Task: estimate the BLYP result for Ni2CuZn3 (space group P4/mmm, tetragonal).
Answer: density of states within about 0.2 eV of the Fermi level 0.346 states/eV per atom

Task: estimate the DFT (r2SCAN) result for the (001) surface of orthorhombic NiSi (space group Pnma, orthorhombic) (11.0 Å thick).
Answer: density of states within about 0.2 eV of the Fermi level 0.355 states/eV per atom

Task: estimate the DFT (r2SCAN) result for W replacing Hf in HfTi4N5 (space group R-3m, rhombohedral) (1/4 substitution).
Answer: lattice constant a 3.029 Å, lattice constant c 37.17 Å, mean distance from the doped site to its 6 nearest neighbours 2.214 Å and change in volume per atom -0.871 %

Q: What does DFT (r2SCAN) give for the (110) surface of Sc2CN (space group P4/mmm) (6.9 Å film)?
A: The work function is 4.22 eV.

Q: What does r2SCAN+D3(BJ) give for the (10-10) surface of Sc2VN3 (space group P-3m1) (8.0 Å film)?
A: The surface energy is 3.00 J/m².

Q: What does DFT (LDA) give for Hg replacing B (site 2 of 2) in AlB3N4 (space group P-4m2, tetragonal) (16.7% Hg doping)?
A: The theoretical widest gap near the Fermi level is 1.985 eV and the theoretical gap between filled and empty levels is 0.000 eV.

Task: estimate the PET-MAD-S 1.6 (machine-learned potential) result for Ti substituting for Zr in ZrMo2 (space group I41/amd) (under -0.8% of biaxial strain in the (001) plane, 1 in 8).
Answer: substitution energy 0.24 eV

Q: What does hybrid DFT (HSE06) give for the (110) surface of Na2Mg2SbAs (space group Pmma, orthorhombic) (4.5 Å thick)?
A: The ionization potential is 4.06 eV.

Task: estimate the DFT (LDA) result for the (110) surface of beta-LiAl (space group Fd-3m, cubic) (4.5 Å thick) (remark: doubtful: it includes the strain energy of another functional's geometry).
Answer: surface energy 0.81 J/m²

Task: estimate the DFT (LDA) result for a (11-20) slab of CoNiGeSi3 (~8 Å thick).
Answer: density of states within about 0.2 eV of the Fermi level 0.448 states/eV per atom

Task: estimate the DFT (PBEsol) result for Ga2Al2N2AsP (space group P2) (remark: doubtful: it includes the strain energy of another functional's geometry).
Answer: energy of formation -0.43 eV per atom

Task: estimate the RPBE result for the neutral Pb vacancy in Ru4Pb4O13 (space group I-4m2, tetragonal) (42-atom supercell, referenced to the pure elements) (remark: doubtful: it includes the strain energy of another functional's geometry).
Answer: defect formation energy 1.17 eV

Q: What does DFT (PBEsol) give for As replacing Se in Tl3VSe4 (space group I-43m, cubic) (6.25% As doping)?
A: The lattice constant a is 7.633 Å, the mean distance from the doped site to its nearest neighbour is 2.363 Å and the change in volume per atom is -1.037 %.

Q: What does DFT (r2SCAN) give for the (001) surface of scheelite-type AgReO4 (11.6 Å thick)?
A: The mean distance to the nearest neighbour is 1.874 Å, the distance between the film's outermost nuclei is 10.74 Å and the shortest distance between two atoms is 1.734 Å.

Q: What does DFT (PBEsol) give for a (001) film of Cu3Al2 (about 10 Å thick ({103} on the underlying tetragonal axes), with Co for the outermost Al)?
A: The mean distance to the nearest neighbour is 2.426 Å and the distance from a replaced site to the nearest atom of the rest of the film is 2.422 Å.

Q: What does DFT (LDA) give for a sheet of TiSTe (space group P3m1) (3 layers) (remark: doubtful)?
A: The density of states within about 0.2 eV of the Fermi level is 0.398 states/eV per atom.

Q: What does DFT (LDA) give for TaNbW2O8 (space group Cmmm, orthorhombic)?
A: The lattice constant a is 6.874 Å, the lattice constant b is 6.921 Å, the lattice constant c is 5.560 Å, the density is 9.660 g/cm³, the mean distance to the nearest neighbour is 1.975 Å and the shortest distance between two atoms is 1.947 Å.

Q: What does r2SCAN+rVV10 give for Sn replacing Sb in AuSb2 (space group Pa-3, cubic) (12.5% Sn doping)?
A: The density of states within about 0.4 eV of the Fermi level is 0.382 states/eV per atom.

Q: What does DFT (PBEsol) give for InGaAl2Se6 (space group P1)?
A: The theoretical widest gap near the Fermi level is 1.264 eV and the theoretical gap between filled and empty levels is 1.264 eV.

Task: estimate the DFT (PBEsol) result for Ru2Al3 (space group I4/mmm, tetragonal).
Answer: energy of formation -0.67 eV per atom

Task: estimate the PBE+D3(BJ) result for the (110) surface of L21 LuCu2In (4.6 Å thick).
Answer: work function 3.55 eV

Task: estimate the DFT (r2SCAN) result for the (010) surface of PdIn2 (space group I4/mmm, tetragonal) (3.7 Å thick).
Answer: surface energy 0.70 J/m²

Task: estimate the DFT (LDA) result for SrPbNb2O6 (space group Fm-3m, cubic).
Answer: elastic Debye temperature 431.3 K

Task: estimate the SevenNet-l3i5 (machine-learned potential) result for TiV3Mn4B4 (space group Amm2, orthorhombic).
Answer: elastic Debye temperature 664.8 K

Q: What does vdW-DF-cx give for the (010) surface of orthorhombic NiGe (3.5 Å thick)?
A: The work function is 4.86 eV.

Experimentally, CsGeCl3 (hexagonal) has a density of 3.15 g/cm³ (298 K).
Task: estimate the DFT (r2SCAN) result for rhombohedral CsGeCl3 (space group R3m, rhombohedral).
Answer: lattice constant a 7.672 Å, lattice constant c 9.447 Å, density 3.227 g/cm³, mean distance to the nearest neighbour 2.669 Å and mean distance from Cl to its nearest neighbour 2.375 Å

Task: estimate the DFT (PBE) result for TaNb3Co8 (space group R3m, rhombohedral).
Answer: density of states within about 0.4 eV of the Fermi level 1.475 states/eV per atom

Q: What does DFT (PBEsol) give for the (010) surface of AlH3 (space group Pnnm, orthorhombic) (3.7 Å thick)?
A: The distance between the film's outermost nuclei is 2.401 Å and the shortest distance between two atoms is 1.596 Å.

Q: What does DFT (PBEsol) give for a neutral Y-on-In antisite defect in Y2InN3 (space group I4/mmm, tetragonal) (calculated in a cell of 30 atoms)?
A: The mean outward shift of the defect site's first shell of neighbours is -0.005 Å and the largest shift of a host atom is 0.037 Å.

Q: What does DFT (PBE) give for a (010) slab of Ta2O5 (~13 Å thick)?
A: The electron affinity is 4.46 eV.

Task: estimate the DFT (PBE) result for the (110) surface of AlN (space group F-43m, cubic) (7.8 Å thick).
Answer: mean distance to the nearest neighbour 1.853 Å, distance between the film's outermost nuclei 6.210 Å and shortest distance between two atoms 1.796 Å

In the lab, VB (Cmcm) shows a formation enthalpy of -138.49 kJ/mol (298 K).
Task: estimate the DFT (r2SCAN) result for CrB-type VB (remark: doubtful: it includes the strain energy of another functional's geometry).
Answer: energy of formation -0.90 eV per atom